{"compound": "OH-terminated α-cristobalite SiO2(101) bearing 4.9 single Si–OH groups per square nanometer", "system": "Si atom (in Cl4Si2; bonded to Cl and Si, and to O of the surface) of the adsorbed product of the step O-Si(SiCl3)Cl2* + H → O-Si(SiCl3)Cl* + HCl (earlier: Si2Cl6 binds at O-H and loses Cl as HCl; SiCl3 = trichlorosilyl), areal coverage of 0.61 per square nanometer", "method": "r2SCAN ΔSCF on r2SCAN+rVV10 geometries", "remark": "its lab check passed, but had no case like this; the product may have lower forms", "core-level Si 2p3/2 binding energy (from the vacuum level of the adsorbate-free surface, calibrated to one measured line) [eV]": 107.75, "core-level Si 2p3/2 binding-energy shift (relative to the substrate's own line) [eV]": -0.89, "initial-state part of the Si 2p3/2 shift (relative to the substrate's own line) [eV]": -0.15, "final-state (screening) part of the Si 2p3/2 shift (relative to the substrate's own line) [eV]": -0.74}
{"compound": "adsorbate-free Si(100) with buckled Si-Si dimers in a p(2×2) arrangement", "system": "surface Si atom (bonded to 3 Si, and to Cl of the adsorbate; 0.3 Å below the adsorbate-free surface's top heavy atom; one of 2 alike) beside reacted HfCl4 (split into Cl2Hf (on Si) and 2 × Cl (on Si)), areal coverage of 0.85 per square nanometer", "method": "HSE06 ΔSCF on r2SCAN+rVV10 geometries", "remark": "its lab check passed, but had no case like this; other products may be lower", "core-level Si 2p3/2 binding energy (from the vacuum level of the adsorbate-free surface, calibrated to one measured line) [eV]": 105.14, "core-level Si 2p3/2 binding-energy shift (relative to the substrate's own line) [eV]": 0.85}